Computed values

Na₃UNp₂S₆ in No. 12 was studied in DFT (r2SCAN), where its hole mass (along a) equals 1.5 m_e and its hole mass (along b) equals 29 m_e.